* amorphous SiO2 slab bearing 4.1 OH per square nanometer of surface, band of the Hf-O stretch of OH bonded to Hf (the higher in wavenumber of 2 such; one mode per cell) at the reacting site after the step O-H* + O-Hf(OH)3* → (O)2Hf(OH)2* + H2O (earlier: HfCl4 binds at O-H and loses Cl as HCl, then H2O replaces the grafted group's Cl with OH, releasing HCl (three times)), slab model with a cell area of 1.5 nm²: rev-vdW-DF2 (remark: not checked against measurements; one small patch, and a learned potential made the glass; the product may have lower forms) surface-normal component of the infrared intensity per cell 160 km/mol
* β-Si3N4(0001) with surface densities of 6.0 nm⁻² for NH2 and 6.0 nm⁻² for NH, band of the antisymmetric Si-N stretch of NH bonded to two Si (3 modes per cell) at the reacting site before the step N-H* + HfI4 → N-HfI3* + HI, slab model with a cell area of 1.5 nm²: PBEsol (remark: not checked against measurements; less sure, as it couples to atoms that were held) surface-normal component of the infrared intensity per cell 8.6 km/mol
* silicon (100)-(2×1) surface with one OH group and one hydrogen atom per dimer and the groups lined up on one side of the row, band of the bend of OH bonded to Si (mixed with the Si-O stretch of OH bonded to Si; 3 modes per cell) at the reacting site before the step O-H* + HfCl4 → O-HfCl3* + HCl, slab model with a cell area of 1.2 nm²: PBEsol (remark: not checked against measurements) surface-normal component of the infrared intensity per cell 40 km/mol